Simulation summary

SrCdO2 (space group #166); r2SCAN+rVV10; energy of formation: -2.16 eV/atom
monoclinic La2NiMnO6; r2SCAN+U; bulk modulus: 167 GPa
RbScO2 (space group #166); HSE; calculated band gap: 4.92 eV
B2 ScZn, (110) face; r²SCAN; work function: 3.92 eV
Ba2SrO3 (space group #71), (010) face; r²SCAN; surface energy: 0.46 J/m2
PrTaO4 (space group #141); r²SCAN; density: 6.60 g/cm³; energy above competing phases: 104 meV/atom
ScMn2B2 (space group #139), (110) face; r²SCAN; work function: 3.83 eV
Mg8Cd16Zn7MnSe32 (space group #82); HSE; calculated band gap: 2.17 eV
Cd4GeSe6 (space group #9); HSE; calculated least direct gap: 1.65 eV; calculated band gap with spin-orbit coupling: 1.57 eV; vs observed: band gap = 1.77 eV (single crystal, direct, photocurrent quantum yield spectra)
chalcopyrite ZnSiAs2; HSE; energy of formation: -0.27 eV/atom; vs observed: formation enthalpy = -92.9 kJ/mol
PrTh (space group #166); r2SCAN+D4; energy of formation: 0.02 eV/atom
Hf3MoZn2 (space group #65); r²SCAN; elongation of the equilibrium shape: 1.03; flatness of the equilibrium shape: 1.1; mean surface energy of the equilibrium shape: 2.034 J/m²; formation energy of a 5 nm particle: 0.069 eV per atom; sphericity of the equilibrium shape: 0.95
TiNb2C2 (space group C2/c), (10-1) surface; the study of adsorption in HSE06 (starting from r2SCAN's structures); adsorption energy of H by HSE06: -0.97 eV; adsorption energy of Cl by HSE06: -2.59 eV; adsorption energy of H less that of Cl by HSE06: 1.62 eV
GeO2 (space group #162); r²SCAN; energy of formation: -1.69 eV/atom; vs observed: GeO2 (phase not stated): formation enthalpy = -535 kJ/mol, or -1.85 eV/atom
Ga2GeTe2 (space group P3m1); r2SCAN+D4; volume: 28.9 Å³/atom
Cs2MgF4 (space group #139), anion: F; r²SCAN; energy of hydrolysis to HF: 0.45 eV per H₂O
Lu4SnN3 (space group #194), (10-10) face; r²SCAN; work function: 2.80 eV
Zr22InSb (space group #187), without spin polarization; r²SCAN; energy of formation: -0.10 eV/atom
Mg2SnGeN4 (space group #7); r2SCAN+rVV10; density: 4.83 g/cm³; energy above competing phases: 6 meV/atom; cohesive energy: 4.45 eV/atom
La8Ti8Sb7PO48 (space group #149), (10-11) face; r²SCAN; surface energy: 0.92 J/m2
Hg2CdS3 (space group Cmc21); r2SCAN+rVV10; density: 6.64 g/cm³; energy above competing phases: 32 meV/atom; cohesive energy: 2.40 eV/atom
Pd5GeBi (space group #123); r²SCAN; volume: 16.8 Å³/atom
La8Sc7AlO24 (space group #2), (02-3) face; r²SCAN; surface energy: 1.23 J/m2
Ti6O11(OH)2 (space group #12); r²SCAN; net moment: 0.00 μB/atom